Calculated properties

| Formula | Case | Functional | Distance from the B centre to the nearest ligand Cl atom [Å] | Largest B–Cl separation between centre and ligand [Å] | R_B–N [Å] | Cl–B–Cl interatomic angle [deg] | Smallest Cl–B–N bond angle [deg] | Largest angle subtended at B by Cl and N [deg] |
|---|---|---|---|---|---|---|---|---|
| gaseous BCl2(NHtBu) | name: (tert-butylamino)dichloroborane | ωB97X-D3(BJ) | 1.766 | 1.775 | 1.385 | 117 | 118 | 124 |